[revTPSS] NaTlSe2 in R-3m, #166 (remark: doubtful: the gap is so narrow that the bands may be inverted): effective mass of electrons = 0.31 m_e
[DFT-r2SCAN] GaPS2Se2 in C2, #5: effective mass of electrons = 0.80 m_e
[DFT-r2SCAN] Ba2Zn2O2SeTe in P3m1: effective mass of electrons = 0.24 m_e
[TASK] TiSi2C3 in P6_3mc, #186: effective mass of electrons = 0.79 m_e
[DFT-r2SCAN] Ag2ZnI4 in I-4: effective mass of electrons = 0.25 m_e
[DFT-PBEsol] ordered BaS0.25Se0.75 in R-3m, #166: effective mass of electrons = 0.40 m_e
[BEEF-vdW] Ag2Zn2AlGaSe6 in P1 (remark: doubtful: the gap is so narrow that the bands may be inverted): effective mass of electrons = 0.08 m_e
[DFT-PBEsol] Sb2GaN2As in P3m1, #156 (remark: doubtful: the gap is so narrow that the bands may be inverted): effective mass of electrons = 0.13 m_e
[DFT-r2SCAN] Li2B2ZrO6 in R-3m, #166: effective mass of electrons = 0.81 m_e
[optB88-vdW] ordered LiInSe0.5S1.5 in C2, #5: effective mass of electrons = 0.28 m_e
[DFT-r2SCAN] BaLa2ZrO6 in R3, #146: effective mass of electrons = 0.65 m_e
[HLE17] Mg3GeN3 in R-3, #148: effective mass of electrons = 0.83 m_e
[EV93] CdGa2SnAs4 in I-42m, #121: effective mass of electrons = 0.03 m_e
[DFT-PBEsol] KNbSe3 in R-3, #148 (remark: doubtful): effective mass of electrons = 1.30 m_e
[mBJ] GaAl2PSb2 in P3m1, #156: effective mass of electrons = 0.18 m_e
[rVV10] ordered Bi2Te1.5S1.5 in Pmn2_1, #31: effective mass of electrons = 0.30 m_e
[DFT-r2SCAN] RbVOBr4 in C2, #5 (remark: doubtful): effective mass of electrons = 3.32 m_e
[DFT-r2SCAN] MgZn2Se3 in P3m1: effective mass of electrons = 0.15 m_e
[DFT (LDA)] Ra3SrS4 in Cmmm, #65 (remark: doubtful): effective mass of electrons = 0.43 m_e
[SOGGA11] Sr6STeSe4 in C2/m (remark: doubtful): effective mass of electrons = 0.38 m_e
[DFT-r2SCAN] KSrHgAs in F-43m, #216: effective mass of electrons = 0.21 m_e
[DFT-r2SCAN] SnPbSi2O8 in P2/m, #10: effective mass of electrons = 0.28 m_e
[mBEEF] MgSc2HfO6 in R3, #146: effective mass of electrons = 2.89 m_e
[DFT-r2SCAN] SrSnF6 in R-3m: effective mass of electrons = 0.59 m_e